{"compound": "rhombohedral Ba2SbI", "space_group": "R-3m, no. 166", "method": "r2SCAN meta-GGA", "high-frequency relative permittivity": 5.96}
{"compound": "cubic rubidium hexafluorosilicate (Rb2SiF6)", "space_group": "Fm-3m, no. 225", "method": "r2SCAN meta-GGA", "high-frequency relative permittivity": 1.88, "lowest optical phonon frequency at Γ [1/cm]": 83, "maximum zone-center phonon frequency with LO-TO splitting [1/cm]": 791}
{"compound": "Ba2SbCl", "space_group": "R-3m", "method": "r2SCAN meta-GGA", "high-frequency relative permittivity": 6.16}
{"compound": "Rb2HfF6", "space_group": "P-3m1", "method": "r2SCAN meta-GGA", "high-frequency relative permittivity": 2.17}
{"compound": "trigonal potassium hexafluorosilicate (K2SiF6)", "space_group": "P-3m1, no. 164", "method": "DFT (PBEsol)", "high-frequency relative permittivity": 2.02, "lowest optical phonon frequency at Γ [1/cm]": 72, "maximum zone-center phonon frequency with LO-TO splitting [1/cm]": 788}
{"compound": "K2SeO3", "space_group": "P-3", "method": "HSE06 hybrid DFT", "high-frequency relative permittivity": 2.39, "lowest optical phonon frequency at Γ [1/cm]": 77, "maximum zone-center phonon frequency with LO-TO splitting [1/cm]": 852}
{"compound": "cubic Cs2TlAlF6", "space_group": "Fm-3m, no. 225", "method": "r2SCAN meta-GGA", "high-frequency relative permittivity": 2.48, "lowest optical phonon frequency at Γ [1/cm]": 62, "maximum zone-center phonon frequency with LO-TO splitting [1/cm]": 615}
{"compound": "trigonal LaCuZnP2", "space_group": "P3m1, no. 156", "method": "r2SCAN meta-GGA", "high-frequency relative permittivity": 15.98, "lowest optical phonon frequency at Γ [1/cm]": 74, "maximum zone-center phonon frequency with LO-TO splitting [1/cm]": 339}
{"compound": "trigonal cesium hexafluorostannate (Cs2SnF6)", "space_group": "P-3m1, no. 164", "method": "r2SCAN meta-GGA", "high-frequency relative permittivity": 2.20, "lowest optical phonon frequency at Γ [1/cm]": 56, "maximum zone-center phonon frequency with LO-TO splitting [1/cm]": 577}
{"compound": "trigonal rubidium hexafluoroplumbate (Rb2PbF6)", "space_group": "P-3m1, no. 164", "method": "r2SCAN meta-GGA", "high-frequency relative permittivity": 2.25, "lowest optical phonon frequency at Γ [1/cm]": 41, "maximum zone-center phonon frequency with LO-TO splitting [1/cm]": 518}
{"compound": "NaSbF6", "space_group": "Fm-3m", "method": "r2SCAN meta-GGA", "high-frequency relative permittivity": 1.71, "lowest optical phonon frequency at Γ [1/cm]": -31, "maximum zone-center phonon frequency with LO-TO splitting [1/cm]": 698}
{"compound": "rhombohedral Ca2SbI", "space_group": "R-3m, no. 166", "method": "r2SCAN meta-GGA", "high-frequency relative permittivity": 6.12}
{"compound": "trigonal potassium hexafluorotitanate (K2TiF6)", "space_group": "P-3m1, no. 164", "method": "r2SCAN meta-GGA", "high-frequency relative permittivity": 2.28}